DFT results

r2SCAN gives LiAs3O8 [C2/m] (remark: doubtful) a reciprocal of the direction-averaged inverse hole effective mass of 2.416 m0. PBEsol predicts that FePt5 [No. 12] has a density of states N(E) averaged over approximately E_F ± 0.2 eV of 1.050 states/eV per atom, a degree of spin polarisation around E_F of -8.40 % and a largest local spin magnetic moment μ_spin of 3.130 μ_B.